Computed values

IrSi$_{2}$ (space group Fm$\bar{3}$m, No. 225), uniaxial strain ∥ [001]: +2.4% | r2SCAN meta-GGA | lowest q = 0 optical phonon frequency ν$_{opt}$ (minus sign if imaginary): 269.9 cm⁻¹
In$_{2}$SnTe$_{4}$ (space group R$\bar{3}$m, No. 166) | SevenNet-0 (machine-learned potential) (remark: doubtful: it includes the strain energy of another functional's geometry) | formation energy: -0.31 eV per atom